DFT results

AlInAsSb [#160], Te dopant on a Sb site (next to 1 Al and 3 In), 1-in-8 replacement by DFT (PBEsol) (remark: doubtful) → ΔE_sub -0.1 eV